Within r²SCAN+rVV10, Ba₂SF₂ in P-3m1 is found to have a ρ_calc of 4.65 g/cm^3, an energy relative to competing phases of 16 meV atom⁻¹ and an atomization energy per atom of 5.36 eV/atom. Pd₃Pt₃Sn₂Si in P-62m was studied in r2SCAN, where its formation energy per atom equals -0.60 eV/atom. The (0001) surface of YInSe2 in R-3m was studied in r²SCAN+rVV10, where its semilocal IP equals 3.84 eV and its χ (semilocal DFT) equals 3.17 eV. Within r2SCAN, Sn₆As₄OS in P1 is found to have a volume of 23.9 Å³/atom. CuBe₂GaTe₄ in Pmn2₁ was studied in r²SCAN+rVV10, where its magnetic moment equals 0.00 Bohr magnetons per atom. Within r2SCAN, ScHf₃C₄ in P2/m is found to have a G-modulus of 144 GPa and a Young's modulus (Y) of 342 GPa. Within r²SCAN+rVV10, lanthanum metaborate in R-3c is found to have a ρ_calc of 3.88 g/cm^3, an energy relative to competing phases of 128 meV atom⁻¹ and an atomization energy per atom of 6.94 eV/atom. In the lab, LaB3O6 (C2/c) shows a density of 4.219 g/cm³ (single crystal, calculated from X-ray cell). Within r2SCAN, the (110) facet of KBaSnTaO₆ in F-43m is found to have a specific surface energy of 1.44 J/m2.